Calculated properties

| formula | space group | system | functional | remark | result |
|---|---|---|---|---|---|
| Sc3Hf2ZrIr6 | Cmmm | - | PET-OMat-S (machine-learned potential) | - | mean atomic volume 17.4 Å3/atom |
| Y3ZnGa2 | P-3m1 | (10-10) surface, 8.6 Å film | DFT-LDA | doubtful: it includes the strain energy of another functional's geometry | surface formation energy 1.35 J/m² |